DFT results

At the LAK on r2SCAN geometries level, an O atom (bonded to 1 In, 1 Ga and 1 Zn; 3.26 Å from the defect) at an O vacancy (charge 0; the missing O was bonded to 3 In and 1 Ga; nearest metals In at 1.7 Å, In at 2.2 Å, Ga at 2.2 Å, In at 2.3 Å and Ga at 3.5 Å) in amorphous InGaZnO4 (remark: such values missed their lab check; a learned potential made the glass; it may ionize in a larger cell) shows an oxygen-17 quadrupolar coupling C_Q of 4.59 MHz.
At the r2SCAN level, Cl trapped at a vacancy of Ni in NiSi [Pnma] (Cl next to 5 Ni and 1 Si, one Si atom moved from its own site to a site of Ni) shows a shortest chlorine-nickel distance of 2.22 Å, a shortest chlorine-silicon distance of 2.76 Å and a d(Cl–V_Si) with the vacancy at the nearest ideal Si site of 0.36 Å.
According to ωB97M-V without VV10//ωB97X-D3(BJ), gaseous AlHF2 (name: difluorohydridoaluminium) (remark: not checked against measurements) has an isotropic static electronic polarizability of 3.60 Å³.
According to optB88-vdW//r2SCAN+rVV10, the reaction N-H* + Mo(MeCp)(CO)2(NO) → N-Mo(CO)2(NO)* + MeCpH (Mo(MeCp)(CO)2(NO) = dicarbonyl(methylcyclopentadienyl)(nitrosyl)molybdenum) at a full inhibitor layer of acetic acid (bound by AcOH + NH2* → C2H3O2* + NH3; 4.3 per nm²) on a-Si3N4 with 4.3 NH2/nm² and 4.3 NH/nm² (A = 1.16 nm² per cell) (remark: not checked against measurements; its edge-sharing tetrahedra may be unusually reactive; one patch of a glass that a learned potential made; the slab has a lower form) has a ΔE‡ relative to the separated reactants of 1.66 eV, a ΔE‡ (from the adsorbed state) of 2.74 eV, an inhibitor-induced shift in transition-state energy (inhibited minus uninhibited surface, each at its best site) of 1.21 eV, a reaction energy from the separated reactants to the adsorbed products of 0.15 eV and an overall reaction energy, separated reactants to separated products of 1.15 eV.
At the r2SCAN level, an interstitially incorporated O2 molecule in amorphous gallium-zinc oxide (Ga:Zn molar ratio of 1:5) (at a site beside a void where it rests at charge 0 as a triplet O2 molecule, with O bonded to Zn at 2.44 Å, and O bonded to Zn at 2.40 Å) (remark: a learned potential made the glass; not checked against measurements, and a related check on crystals missed; one site in one model) shows an E_c − ε(0/2−) of 0.66 eV, an E_c − ε(0/1−) of 0.68 eV and an E_c − ε(1−/2−) of 0.63 eV.
At the r2SCAN level, the nickel interstitial in c-boron phosphide (uncharged) shows an on-site IFC of Ni (isotropic) of 6.2 eV/Å².
According to r2SCAN, an In atom (bonded to 5 O; 3.39 Å from the defect) at interstitial H (charge +1; as a hydroxyl; nearest metals In at 2.5 Å, In at 2.7 Å, Ga at 2.7 Å, In at 2.8 Å and In at 2.9 Å) in amorphous In-Ga-Zn oxide (In:Ga:Zn = 10:1:1) (remark: such values missed their lab check, which had only other elements; a learned potential made the glass; includes a lasting rearrangement of the glass) has an indium-115 quadrupolar coupling C_Q of 188 MHz and an EFG asymmetry parameter η of 0.47.
At the transition-state theory on ωB97M-V//r2SCAN+rVV10 level, the etch step (*O)3SiF + H(g) → (*O)2SiF• + *OH (H• breaking the Si-O back bond, from the O side) on amorphous SiO2 with an OH coverage of 4.1 nm⁻² (starting geometry around one Si atom: Si-F bond of 1.58 Å, Si-O bonds of 1.60, 1.61 and 1.63 Å, in a cell of 1.45 nm²) (remark: r2SCAN+rVV10 missed its lab check on barriers; one patch of a glass that a learned potential made; one site of one small amorphous model; semilocal DFT tends to lower or remove radicals' barriers; the reference surface relaxed to a lower form; the surface is metastable, as it has a lower form) shows a log10 of the reaction rate per free site (s⁻¹) from the gas at 1 Torr and 25 °C of -23.6, a log10 of the reaction rate per free site (s⁻¹) from the gas at 1 Torr and 250 °C of -11.2 and a log10 of the reaction rate per free site (s⁻¹) from the gas at 1 Torr and 600 °C of -4.5.
At the RPBE on r2SCAN+rVV10 geometries level, single Ag atom on suspended single-layer 1H-WSe2 with one V_Se in the top face (remark: not checked against measurements) shows a through-layer migration barrier for an atom landing on the upper face, relative to its landing site of 5.46 eV and a ΔE‡ for upward passage through the sheet, relative to the landing site on the lower face of 4.27 eV.
At the r2SCAN level, tetragonal HfO2 (P42/nmc) (coherent with the (001) plane of the polar phase at 0% biaxial strain, in its own most stable orientation) (remark: the same calculation in r2SCAN+rVV10 missed its lab check) shows an energy difference from the polar Pca2_1 film, E − E_film(Pca2_1) of 85.9 meV per formula unit.
At the rev-vdW-DF2 level, AlCl2(a) → AlCl(a) + Cl(a) on the Al-terminated (100) face of RuAl shows a transition-state Al–Cl bond length for the bond being broken of 3.56 Å, a rigid-slab imaginary frequency at the first-order saddle point, given as a positive number of 46 cm^-1, a net Bader charge of the adsorbate at the transition state of -1.39 e and an E_ZPE(TS) − E_ZPE(IS) of -0.03 eV.
According to HSE06, an antimony atom occupying a gallium lattice site in zinc-blende gallium phosphide [F-43m] (atoms exchanged with reservoirs of the pure elements) (remark: not checked against measurements) has a defect formation enthalpy with the Fermi energy at midgap of 3.19 eV, a stable charge state q at midgap E_F of 1 e, an energy of formation for net charge +2 with the electron chemical potential at the VBM of 1.02 eV, an energy of formation for net charge +1 with the electron chemical potential at the VBM of 2.06 eV, an energy of formation for net charge 0 with the electron chemical potential at the VBM of 3.42 eV and an energy of formation for net charge -1 with the electron chemical potential at the VBM of 5.61 eV.
According to HISS + one-dimensional multiphonon theory with HSE06 coupling, the fluorine interstitial in monoclinic zirconium dioxide [P2_1/c] (total spin moment of 1 μB in the 0 charge state and 0 μB in the -1 charge state, with a metastable structure in the 0 charge state) (remark: the host also self-traps holes; from an extrapolated curve; near or past the s-wave limit, so it only shows fast capture; such values missed their lab check badly, and real capture can be far faster) has a direct non-radiative multiphonon capture cross-section for holes at 300 K, defect initially in charge state -1 of 1.6e-13 cm².
At the r2SCAN level, Si [Fd-3m] (in hydrostatic tension) shows a min. phonon freq. (12% avg. linear strain, small-supercell q-points, excl. Γ acoustic modes, imaginary if < 0) of 4.41 THz.
According to PBEsol on rescaled r2SCAN geometries, an unsupported Ø 0.43 nm nanowire with [100] axial orientation, made of Rh (rhodium metal) [Fm-3m] (4 atoms in one repeat length) (remark: not checked against measurements) has an excess energy with respect to bulk at 0 K of 2.538 eV atom⁻¹ and an energy relative to bulk, normalised to the nominal surface area (T = 0 K) of 3.21 J/m^2.
According to PBEsol at r2SCAN's lattice, a chlorine atom occupying an oxygen lattice site adjacent to a carbon atom occupying an aluminum lattice site in alpha-aluminum oxide (charge state +2, C1 symmetry) has a mean separation of the defect's carbon atom from 3 neighbouring oxygen atoms of 1.296 Å.